Q: What does PET-OMat-S (machine-learned potential) give for Ti3NbMn4 in Pmmm?
A: The bulk modulus is 172 GPa.

Task: estimate the DFT-PBEsol result for the SnHg3Se4(100) surface in I-42m (d_slab = 15.7 Å).
Answer: calculated band gap 0.23 eV

Task: estimate the DFT-HSE06 result for a neutral Va_Zn center (5-fold site) in Sr2Zn3Ga4Si in P-4m2 (30-atom cell, chemical potentials of the pure elements) (remark: doubtful: it includes the strain energy of another functional's geometry).
Answer: formation energy 1.07 eV

Q: What does r²SCAN+rVV10 give for Sn2SeSTe2 in Pm?
A: The volume is 28.9 Å³ per atom.

Task: estimate the r²SCAN+rVV10 result for the Rb2RhCo2S4(110) surface in Fmmm (d_slab = 7.4 Å).
Answer: magnetic moment 0.47 μB per atom

Q: What does DFT (LDA) give for a freestanding sheet of In2Ga2S3Se in Cm (1L)?
A: The formation energy is -0.60 eV per atom.

Task: estimate the PBEsol+DMFT result for Sc2TiNi3 in P63/mmc.
Answer: largest lasting moment of a d shell in the paramagnet 0.184 μB, largest instantaneous moment of a d shell 1.660 μB and mass enhancement of the quasiparticles 1.175

Task: estimate the DFT-HSE06 result for a neutral B_i center in Y3In4 in R-3 (28-atom simulation cell, Y-rich chemical potentials) (remark: doubtful: it includes the strain energy of another functional's geometry).
Answer: formation energy 1.26 eV